r²SCAN+SOC gives Bi substituting for Si in hexagonal Y$_5$Si$_3$ (P6$_3$/mcm) (1 of 12 replaced) a DOS within ~0.4 eV of E$_F$ of 0.573 states/eV per atom.

WC gives tetragonal Sn$_4$CdTe$_5$ (I4/mmm) a DOS within ~0.4 eV of E$_F$ of 0.146 states/eV per atom.

DFT (r2SCAN) gives a neutral Nb vacancy (site 7 of 7) in orthorhombic W$_3$Nb$_{13}$ (Amm2) (32-atom simulation cell) a DOS within ~0.4 eV of E$_F$ of 1.083 states/eV per atom.

rev-vdW-DF2 gives orthorhombic TiBrI$_2$ (Amm2) a DOS within ~0.4 eV of E$_F$ of 0.869 states/eV per atom.

TASK predicts that a neutral S vacancy (site 5 of 8) in Hf2ZrNbS8 (Pm) (24-atom cell) has a DOS within ~0.4 eV of E$_F$ of 0.390 states/eV per atom.

r²SCAN-L predicts that a neutral Ca-on-Sn antisite in Ca4SnP (P4/mmm) (24-atom cell) has a DOS within ~0.4 eV of E$_F$ of 0.584 states/eV per atom.

r²SCAN+rVV10 predicts that W substituting for Pt (site 3 of 3) in tetragonal AlPt$_3$ (P4/mbm) (1 of 24 replaced) (remark: doubtful: the cells may differ in a second way, such as a distortion that only some of them made, so their differences needn't come from the stated change) has a DOS within ~0.4 eV of E$_F$ of 0.483 states/eV per atom.

MS2 gives tetragonal IrSrSi (P4/nmm) a DOS within ~0.4 eV of E$_F$ of 0.479 states/eV per atom.

DFT (r2SCAN) gives tetragonal SnSc$_2$Mg (P4/mmm) a DOS within ~0.4 eV of E$_F$ of 0.907 states/eV per atom.

TM predicts that monoclinic Al$_8$Mo$_2$Ti (Cm) has a DOS within ~0.4 eV of E$_F$ of 0.441 states/eV per atom.

DFT-PBEsol predicts that hexagonal Pt$_5$Sc (P6/mmm) has a DOS within ~0.4 eV of E$_F$ of 0.718 states/eV per atom.

hybrid DFT (HSE06) predicts that Hf substituting for Nb in delta′-NbN (P63/mmc) (1 in 18) has a DOS within ~0.4 eV of E$_F$ of 0.184 states/eV per atom.

DFT (r2SCAN) predicts that a neutral Co vacancy in monoclinic CoRuSr$_2$O$_6$ (C2/m) (40-atom simulation cell) has a DOS within ~0.4 eV of E$_F$ of 0.415 states/eV per atom, a spin polarization near E$_F$ of 36.85 %, a net spin magnetisation per cell of 20.16 Bohr magnetons and a maximum site-projected spin moment of 2.991 Bohr magnetons.

DFT (r2SCAN) gives a neutral Ge vacancy (site 4 of 5) in monoclinic Sn$_4$SiGe$_5$ (Cm) (30-atom simulation cell) a DOS within ~0.4 eV of E$_F$ of 0.183 states/eV per atom.

rMS-RPBEl predicts that Se substituting for Te (site 1 of 2) in monoclinic SnY$_4$PTe$_2$ (P2/m) (1 of 8 replaced) has a DOS within ~0.4 eV of E$_F$ of 0.298 states/eV per atom.

DFT (LDA) predicts that Ge substituting for Ga (12-fold site) in ZrIrGa5 (P4/mmm) (1 in 20) has a DOS within ~0.4 eV of E$_F$ of 0.382 states/eV per atom.